Simulation summary

We ran HSE06 ΔSCF on r²SCAN+rVV10 geometries on a surface O atom (bonded to Si, and to C of the adsorbate; 2.3 Å below the adsorbate-free surface's top heavy atom) beside reacted CO2 (inserted into a surface Si-O bond) on OH-terminated amorphous SiO2 (4.1 OH nm⁻²) (adsorbed at an areal density of 0.69/nm²) (remark: its lab check passed, but had no case like this; one small patch, and a learned potential made the glass; the surface is metastable, as it has a lower form; other products may be lower) and found that its core-level O 1s binding energy (from the vacuum level of the adsorbate-free surface, calibrated to one measured line) is 539.49 eV and its core-level O 1s binding-energy shift (relative to the substrate's own line) is 1.32 eV.
When the gas-phase dissociative electron attachment e⁻ + SbCl2(OEt) → SbCl2 + OEt⁻ is calculated with B2GP-PLYP-D3(BJ)//ωB97X-D3(BJ) (remark: not checked against measurements), the thermochemical threshold energy at 0 K is 1.56 eV.
When the isolated neutral He–Zr diatomic system (lowest-energy state found, zero impact parameter, as a function of c.m. collision energy) is calculated with scalar-relativistic MP2 (remark: not checked against measurements), the distance of closest approach (at 1000 eV) is 0.2559 Å and the distance of closest approach (at 3000 eV) is 0.1445 Å.
We ran RPBE//rev-vdW-DF2 on the loss of one F atom from adsorbed MoF6 to the Mo(110) surface, leaving MoF5* and F*, at a NH precoverage of 5.3 per nm² (periodic surface cell of 1.12 square nanometres) (remark: the layer rearranges into a higher form than its reference, and a lower one may exist; DFT didn't follow the whole path; the saddle is mainly another motion than the bond's breaking) and found that its activation barrier from the adsorbed reactant is 0.15 eV.
When an O atom (neighbours Ga at 1.83 Å (which has 4 O), Zn at 1.99 Å (4 O), In at 2.06 Å (4 O); 2.72 Å from the defect) at an O vacancy (charge +1; the missing O was bonded to 3 In; nearest metals In at 1.9 Å, In at 2.0 Å, In at 2.6 Å, Ga at 2.9 Å and In at 3.1 Å) in InGaZnO4 (amorphous, low density, 5.53 g/cm³) is calculated with r2SCAN meta-GGA (remark: not checked against measurements; a learned potential made the glass; this form is never the stable one in HSE06), the isotropic ¹⁷O hyperfine coupling is -44.0 MHz, the principal ¹⁷O hyperfine value (smallest in size) is -28.5 MHz, the principal ¹⁷O hyperfine value (middle in size) is -28.7 MHz and the principal ¹⁷O hyperfine value (largest in size) is -74.9 MHz.
We ran LDA on r²SCAN+rVV10 geometries on a freestanding (101)-oriented ZrO2 thin film 12 cation layers thick, cut from the ferroelectric orthorhombic Pca2_1 phase (bare slab, polar direction along c, face labels follow the polarization of the bulk-truncated structure) (remark: not checked against measurements) and found that its energy of the crystal that it was cut from relative to the bulk monoclinic (P21/c) phase is 40.1 meV per cation.
We ran RPBE//rev-vdW-DF2 on the surface reaction SiF2I* → SiFI* + F* on the Si-terminated PtSi(011) surface (axes b < a < c) and found that its activation barrier from the adsorbed reactant is 0.80 eV.
We ran PBEsol ΔSCF on r²SCAN+rVV10 geometries on a surface O atom (bonded to 3 Al, and to Ga of the adsorbate; level with the adsorbate-free surface's top heavy atom; one of 3 alike) beside reacted GaMe3 (split into CH3Ga (on O) and 2 × CH3 (on Al)) on bare α-Al2O3(0001) (coverage 0.73 per nm²) (remark: its lab check passed, but had no case like this; other products may be lower) and found that its core-level O 1s binding energy (from the vacuum level of the adsorbate-free surface, calibrated to one measured line) is 536.08 eV and its core-level O 1s binding-energy shift (relative to the substrate's own line) is 0.61 eV.
We ran RPBE ΔSCF on r²SCAN+rVV10 geometries on a surface Si atom (bonded to 3 Co and 3 Si, and to O and C of the adsorbate; 0.2 Å below the adsorbate-free surface's top heavy atom) beside reacted Co2(CO)8 (split into 2 × C4CoO4 (on Co and Si)) on bare CoSi2(111), ending in a Si-Co-Si trilayer (coverage 0.91 per nm²) (remark: its lab check passed, but had no case like this; other products may be lower) and found that its core-level Si 2p3/2 binding energy (from the Fermi level, calibrated to one measured line) is 100.16 eV and its core-level Si 2p3/2 binding-energy shift (relative to the substrate's own line) is 0.66 eV.
We ran r²SCAN+rVV10 on a 5-layer WSe2 slab with the stacking sequence AbA-CaC-AcA-CaC-AbA (site order: bottom to top, uppercase = anion) (remark: not checked against measurements) and found that its conduction band minimum relative to the vacuum above (at 0.53 of the way from Γ to K) is -3.886 eV, its share of the conduction band minimum on layer 1 from the bottom is 6 %, its share of the conduction band minimum on layer 2 from the bottom is 25 %, its share of the conduction band minimum on layer 3 from the bottom is 38 %, its share of the conduction band minimum on layer 4 from the bottom is 25 % and its share of the conduction band minimum on layer 5 from the bottom is 6 %.
When C in Fd-3m, no. 227 (tensile loading in the [210] direction, uniaxial stress state) is calculated with r2SCAN meta-GGA (remark: past the first instability in r2SCAN), the lowest phonon frequency (over a small supercell's wavevectors without the translations, negative if imaginary, at 20% tensile strain) is 11.71 THz.
We ran PBE0-D3(BJ) on gaseous NiCl2(py) (py: pyridine) and found that its dipole moment is 7.62 D, its HOMO energy is -7.67 eV, its calculated HOMO-LUMO gap is 4.50 eV, its zero-point energy is 246.4 kJ/mol, its standard entropy at 298 K is 422 J/(mol K) and its harmonic wavenumber of the strongest infrared band is 441 cm-1.
When an O atom (bonded to 1 In and 2 Ga; 3.60 Å from the defect) at an O vacancy holding one H (charge -1; as H on metal; the missing O was bonded to 3 In and 1 Zn; nearest metals Ga at 1.6 Å, In at 1.7 Å, In at 2.4 Å, Zn at 3.0 Å and In at 3.6 Å) in amorphous In-Ga-Zn oxide (In:Ga:Zn = 2:1:1) is calculated with LAK on r²SCAN geometries (remark: such values missed their lab check; a learned potential made the glass; metals trap two of the electrons, and in HSE06 such forms are almost never as stable as charge +1), the quadrupole coupling C_Q of ¹⁷O is 5.60 MHz.
When the gas-phase reaction GaCl3(OH2) → GaCl3 + H2O is calculated with a collision-limit estimate on PBE0-D3(BJ) (remark: not checked against measurements), the log10 of an upper bound on the high-pressure rate constant in s⁻¹ (200 °C) is 8.1, the log10 of an upper bound on the high-pressure rate constant in s⁻¹ (300 °C) is 9.5 and the log10 of an upper bound on the high-pressure rate constant in s⁻¹ (400 °C) is 10.5.
When O-deficient orthorhombic Pca2_1 Hf0.25Zr0.75O2 with uncompensated vacancies on 3.12% of the O sites (zero stress, one Zr24Hf8O62 special quasirandom structure (SQS)) is calculated with r²SCAN+rVV10, the volume per cation site is 33.57 Å³ and the mean polar displacement of the anions from their fluorite sites is 0.305 Å.
When the reaction Ru(tmm)(CO)3* + O* → Ru(CH2C(CH)CH2)(CO)3* + OH* on Ru(0001) (tmm: trimethylenemethane) is calculated with harmonic transition-state theory on r²SCAN+rVV10//rev-vdW-DF2 (remark: the same calculation in rev-vdW-DF2 missed its lab check on barriers; a ligand is bound by another atom than usual), the log10 of the backward rate constant in s⁻¹ (300 °C, per site at unit coverages) is -2.4.